[GGA-PBE] orthorhombic Mn5FeSn2 intermetallic (Amm2, No. 38), at 10 GPa: DOS within ~0.2 eV of EF = 0.710 states/eV per atom, DOS spin polarization near EF = 19.92 %, maximum local spin moment = 1.605 μB